First-principles data

formula & symmetry & method & remark & energy of mixing ΔE_mix (reference states: HfB2 and NbB2, both in space group P6/mmm) [meV per atom] \\
\hline
Hf3NbB8 & P6/mmm, hexagonal & RPBE & doubtful: it includes the strain energy of another functional's geometry & 1.83 \\